Computed values

At the PBEsol on r2SCAN geometries level, Ca on Ti's site in Ti2AlN [P63/mmc] (remark: not checked against measurements) shows a solution energy (against bulk Ca and bulk Ti) of 2.63 eV.
At the r2SCAN level, a single interstitial Bi atom in a-TaB2 (relaxed from the largest voids, mean over sites) (remark: not checked against measurements; a learned potential made the glass) shows a solution energy (against bulk Bi) of 5.20 eV.
At the r2SCAN+rVV10 on r2SCAN geometries level, one extra Y atom in porous carbon-doped silicon oxide (SiCOH) with two methyl groups for each three Si (charge 0, mean over cells' lowest sites) (remark: not checked against measurements; the glass is a bond-switching model) shows a solution energy (against bulk Y) of 0.60 eV and a solution energy (against a free Y atom) of -3.74 eV.
According to optB86b-vdW on r2SCAN geometries, a Ni dopant on a N site in hexagonal NbN (niobium nitride) [P-6m2] (remark: not checked against measurements) has a solution energy (against bulk Ni and N2) of 7.20 eV.
At the PBEsol on r2SCAN geometries level, an Os dopant on a Ti site in hexagonal TiB2 (titanium diboride) [P6/mmm] (remark: not checked against measurements; may not be converged with the cell's size) shows a solution energy (against bulk Os and bulk Ti) of 4.44 eV.
According to PBEsol on r2SCAN geometries, Mn on C's site in MoC [P-6m2] (rich limits set by the pure elements or spontaneous vacancies, ignoring other compounds) (remark: not checked against measurements) has a solution energy (Mo-rich, Mn from bulk Mn) of 3.98 eV and a solution energy (C-rich, Mn from bulk Mn) of 4.43 eV.
At the r2SCAN+rVV10 level, one Kr atom in amorphous-phase Sc2O3 (at one cell's lowest site, centred 2.29 Å from the nearest atom of the undisturbed glass, closest contact Kr to Sc 2.64 Å) (remark: not checked against measurements; a learned potential made the glass; bonds of the glass change) shows a solution energy (from the free gas, negative if bound) of 2.23 eV and a zero-point correction to the solution energy of 0.03 eV.
According to r2SCAN on r2SCAN+rVV10 geometries, one Cl2 molecule in amorphous-phase GeS2 (at one cell's lowest site, centred 3.49 Å from the nearest atom of the undisturbed glass, closest contact Cl to S 2.54 Å) (remark: not checked against measurements; a learned potential made the glass; for the intact gas, which may also react with the glass) has a solution energy (from the free gas, negative if bound) of -0.37 eV.
At the optB86b-vdW on r2SCAN geometries level, Ca on W's site in WN [Pm-3m] (rich limits set by the pure elements or spontaneous vacancies, ignoring other compounds) (remark: not checked against measurements) shows a solution energy (W-rich, Ca from bulk Ca) of 2.39 eV and a solution energy (N-rich, Ca from bulk Ca) of 1.31 eV.
At the r2SCAN level, a Rh dopant on a C site in cubic TaC (tantalum carbide) [Fm-3m] (rich limits set by the pure elements or spontaneous vacancies, ignoring other compounds) (remark: not checked against measurements) shows a solution energy (Ta-rich, Rh from bulk Rh) of 3.44 eV and a solution energy (C-rich, Rh from bulk Rh) of 4.07 eV.
According to RPBE on r2SCAN geometries, Mg on Si's site in IrSi [Pnma] (rich limits set by the pure elements or spontaneous vacancies, ignoring other compounds) (remark: not checked against measurements) has a solution energy (Ir-rich, Mg from bulk Mg) of 0.17 eV and a solution energy (Si-rich, Mg from bulk Mg) of 1.49 eV.
According to PBEsol on r2SCAN geometries, Be on Nb's site in Nb2N [P-31m] (remark: not checked against measurements) has a solution energy (against bulk Be and bulk Nb) of 2.41 eV.